First-principles data

Formula & Space group & System & Method & Remark & Energy relative to the Pm ordering [meV per atom] \\
\hline
TaNbS4 & Pc & - & SevenNet-0 (machine-learned potential) & doubtful: it includes the strain energy of another functional's geometry & -2.896 \\
Ni2PtPdSi4 & P1, #1 & P1 order with 67% unlike pairs & LAK & doubtful: it includes the strain energy of another functional's geometry & -2.366 \\